Calculated properties

- single oxygen vacancy with an added SH unit near the amorphous SiO2/amorphous InGaZnO4 heterointerface, distance from interface 1 into the amorphous InGaZnO4: 1.3 Å: HSE06 hybrid DFT (remark: one site in one model; a metastable level; the glass itself may hold the carrier; the passivant doesn't stay bonded at the defect; includes a wider rearrangement of the stack; this method missed its lab check) thermodynamic charge-state transition energy (+3/+2) measured from the valence band top of amorphous InGaZnO4 2.46 eV, thermodynamic charge-state transition energy (+2/+1) measured from the valence band top of amorphous InGaZnO4 0.98 eV